Calculated properties

Cu-Zn compound Cu4Zn (#87), (1 1 0) surface plane, 8.2 Å film by r2SCAN+D4 (remark: doubtful: it includes the strain energy of another functional's geometry) → surface energy 2.06 J/m^2
molybdenum boride (Mo3B2) (#127), (1 0 0) surface plane, 12.0 Å film by DFT-LDA (remark: doubtful: it includes the strain energy of another functional's geometry) → surface energy 3.56 J/m^2
orthorhombic NiGe (Pnma), (100) surface, 8.0 Å film by r2SCAN meta-GGA (remark: doubtful: it includes the strain energy of another functional's geometry) → surface energy 1.95 J/m^2
HfZrO4 (P21/c), (010) surface, 4.8 Å film by SevenNet-0+D3(BJ) (machine-learned potential) → surface energy 1.40 J/m^2